Computed values

With hybrid DFT (HSE06), we obtain for NaYOsH₆ in F4̄3m (remark: doubtful) a hole eff. mass (directional harmonic avg.) of 7.580 mₑ.

With DFT (r2SCAN), we obtain for ScBiO₃ in Cc (-3% biaxial strain in the (001) plane) a softest optical mode frequency at q = 0 (negative if unstable) of 43.75 cm⁻¹.

Calculations on HfTa₂ in P6̄m2 with DFT (LDA) yield a mean density of states in a window of roughly ±0.2 eV centred on EF of 1.173 states/eV per atom and a mean magnitude of the group velocity on the Fermi surface of 3.528 10⁵ m/s.

With rev-vdW-DF2, we obtain for Mo2SSe2Te in P3m1 (on the lattice of Sn2SSe2Te) a magnetization M of 0.34 μB per atom.

With hybrid DFT (HSE06), we obtain for TiZrV₂Si₂ in I4mm (remark: without LO-TO splitting) a top zone-centre optical mode of 405 cm⁻¹.

Calculations on AuNCO in Cmcm with rSCAN yield a calculated band-gap energy of 1.40 eV.

With DFT (PBEsol), we obtain for BaSr₃Mg₂SbAs₃ in Cm (remark: doubtful) an average ε∞ of 9.576 and a long-wavelength index of refraction (isotropic average) of 3.095.

With hybrid DFT (HSE06), we obtain for ReAlSn in I4mm a me* of 0.38 mₑ.

With TASK, we obtain for Ga₇N₃As₄ in R3 a me* of 0.09 mₑ.

Calculations on LuAl in Pm-3m (+1.6% uniaxial strain along [001]) with optB86b-vdW yield a V/N of 21.2 Å³/atom.

Calculations on chalcopyrite ZnGeP2 in I-42d (-0.5% biaxial strain in the (110) plane) with DFT (LDA) yield a calculated minimum direct band gap of 1.201 eV. In the lab, unstrained ZnGeP2 (chalcopyrite, I-42d) shows a smallest direct gap of 2.37 eV (300 K, A transition, pseudodirect material).

Calculations on RbCaSbCl₆ in P312 with DFT (LDA) (remark: doubtful: it relaxed to a cell whose proportions differ from the given one's by over 8%) yield a calculated minimum direct band gap of 3.208 eV.